DFT results

When trigonal LiV₂ReO₉ [P3m1] is calculated with r2SCAN, the E_f is -2.21 eV atom⁻¹.
When cubic TiMo [Pm3̄m] is calculated with PBEsol with the coupling to phonons, the linear specific heat coefficient is 23.50 mJ/(mol K²).
We ran LDA on rhombohedral BaH₂S₂ [R3̄m] and found that its TDDFT absorption depth at 30.4 nm is 133.8 nm, its TDDFT absorption depth at 58.4 nm is 9.9 nm, its TD-DFT reflectivity R at λ = 30.4 nm is 0.32 %, its TD-DFT reflectivity R at λ = 58.4 nm is 11.8 % and its ratio of the absorption depth at 30.4 nm to that at 58.4 nm is 13.5.
When hexagonal ThRhBi [P6₃mc] is calculated with r2SCAN+rVV10, the atomic volume is 24.8 Å^3/atom.
We ran r2SCAN+rVV10 on monoclinic SbPO₄ [P2₁/m] and found that its atomic volume is 13.4 Å^3/atom.
We ran r2SCAN on rhombohedral CaMgHf₂N₄ [R3̄m] (remark: without LO-TO splitting) and found that its top zone-centre optical mode is 668 cm⁻¹.
We ran PBEsol on orthorhombic LaRhSb [Pnma] and found that its PBEsol orientation-averaged coefficient of linear thermal expansion α at 300 K in the full quasiharmonic approximation is 13.0 ×10⁻⁶ K⁻¹ and its fraction of the positive thermal expansion canceled by negative-Grüneisen modes at 300 K (PBEsol) is 0.0 %.
We ran r2SCAN+rVV10 on rhombohedral CsGeF₃ [R3m] and found that its E_f is -2.65 eV atom⁻¹.
We ran r2SCAN on tetragonal SrSnN₂ [I4̄2d] and found that its m_h* along the heaviest direction is 2.60 m_e, its VB1–VB2 splitting at the VBM is 0.63 eV, its minimum energy separation to the next conduction band for states near the CBM is 2.58 eV and its closest approach in energy of the top valence band to the next lower band around the VBM is 0.54 eV.
We ran r2SCAN+rVV10 on tetragonal RbSn₂Cl₅ [I4/mcm] and found that its atomic volume is 28.0 Å^3/atom.
We ran r2SCAN on CsCl-type TiRu and found that its solar absorptance of a flat surface is 44 %, its plasmonic quality factor −ε_1/ε_2 at 633 nm is 0.00, its optical reflectivity at a wavelength of 633 nm is 59 %, its visible light transmittance of a film 10 nm thick is 9 %, its difference in reflectivity between polarization directions at a wavelength of 633 nm is 0 points and its ⟨ε_2^inter⟩ (λ = 800–2500 nm) is 15.4.
We ran r2SCAN on trigonal LiZn₄N₃ [P3m1] and found that its atomic volume is 11.5 Å^3/atom.